Calculated properties

Formula	Space group	Case	Method	Result
211 MAX phase V$_2$AlC	-	Sb atom occupying an Al lattice site, 1 in 8	r²SCAN	substitution energy E$_{sub}$ 1.01 eV
Ga$_2$Al$_4$AsSb$_5$	P3m1	Mg atom occupying an Al lattice site (site 2 of 4), 1 in 16	PBEsol	calculated occupied-unoccupied gap 0.000 eV